cubic Zn6RhMn [Fm-3m] / r²SCAN / V/N 13.6 Å³/atom
rhombohedral Ti3HfC3Si [R3m], under uniaxial strain of +0.5% in the [0001] direction / r²SCAN / V/N 12.3 Å³/atom